{"compound": "lanthanum yttrium oxide La3YO6", "space_group": "Ia-3, #206", "system": "interstitial La (La_{i}) diffusion, ion charge: 3, path: the easiest", "method": "HSE06 on a learned potential's paths", "diffusion barrier [eV]": 1.04}
{"compound": "tetragonal rutile tin dioxide", "system": "Nb–Sb complex (Nb_{Sn}–Sb_{Sn})", "method": "DFT-HSE06", "charge-state transition level (+2/+1) referenced to the VBM [eV]": 2.78, "charge-state transition level (+2/+1) under the CBM [eV]": 0.07}
{"compound": "YNiAl2", "space_group": "Cmcm", "system": "(001) surface, ending in Al over YNi", "method": "DFT-r2SCAN", "electron work function [eV]": 4.05}
{"compound": "pyrite cobalt disulfide", "system": "(110) surface, top layer S, then Co2S2", "method": "DFT-r2SCAN", "surface energy per unit area [J/m^2]": 0.93}
{"compound": "CdZnTe2", "space_group": "R3m", "system": "interstitial H", "method": "DFT-HSE06", "charge-state transition level (+1/−1) referenced to the VBM [eV]": 1.01, "charge-state transition level (+1/−1) under the CBM [eV]": 0.67}
{"compound": "4BS (tetrabasic lead sulfate)", "system": "F dopant on an O site (F_{O}), on the 4e position, fractional coordinates 0.14, 0.67, 0.21", "method": "DD-RSH-CAM", "charge-state transition level (+1/−1) referenced to the VBM [eV]": 3.65, "charge-state transition level (+1/−1) under the CBM [eV]": 0.61}
{"compound": "B2 nickel monosilicide", "space_group": "Pm-3m, #221", "system": "(111) surface, top layer half a layer of Si, then Ni", "method": "DFT-r2SCAN", "electron work function [eV]": 4.97, "observed": "NiSi (Pnma): work function = 4.7 eV"}
{"compound": "Li6Ho(BO3)3", "space_group": "P2_1/c, #14", "system": "vacancy on the Li sublattice (V_{Li}), on the 4e position, fractional coordinates 0.43, 0.0, 0.32", "method": "r2SCAN with HSE06 band edges", "remark": "further charges may be stable; 4f levels left out", "charge-state transition level (0/−1) referenced to the VBM [eV]": 1.61, "charge-state transition level (0/−1) under the CBM [eV]": 4.97}
{"compound": "LiNb3O8 (lithium triniobate)", "space_group": "Cmcm, #63", "system": "Nb-on-Li antisite (Nb_{Li})", "method": "r2SCAN with HSE06 band edges", "remark": "further charges may be stable", "ZPL for capture of a valence-band hole (initial charge state +3) [eV]": 2.95, "Franck-Condon shift dFC for capture of a hole by a center of charge +3 [eV]": 0.85, "mean energy of the phonons coupled to hole capture by a centre of charge +3 [meV]": 90, "lower bound on the electron–phonon coupling strength (Huang–Rhys S) for hole capture at defect charge +3": 9.4, "classical hole capture barrier from the configuration coordinate diagram (initial charge +3) [eV]": 1.31, "emission peak energy for radiative hole capture in charge state +3 [eV]": 2.10}
{"compound": "WNi4", "space_group": "I4/m", "system": "(121) surface, ending in WNi4 over WNi4", "method": "DFT-r2SCAN", "outward relaxation of surface Ni atoms relative to the slab center [Å]": -0.02, "outward relaxation of surface W atoms relative to the slab center [Å]": -0.12}
{"compound": "ordered Hf0.5Zr0.5O2", "space_group": "Pc, #7", "system": "W–vacancy complex (W_{Hf}–V_{Zr}), ordered alloy phase", "method": "DFT-r2SCAN", "remark": "some electrons of W_Hf–v_Zr(-7) may be the host's own; W_Hf–v_Zr(-7) may not be converged; some electrons of W_Hf–v_Zr(-8) may be the host's own; W_Hf–v_Zr(-8) may not be converged; the host may rearrange around W_Hf–v_Zr(-8); a level of W_Hf–v_Zr may be missing", "charge-state transition level (−7/−8) referenced to the VBM [eV]": 4.76}
{"compound": "Sr3In11", "space_group": "Immm", "system": "neutral Sr vacancy, site 4i at 0 0 0.31, Sr-rich", "method": "DFT-r2SCAN", "ΔEf [eV]": 2.29}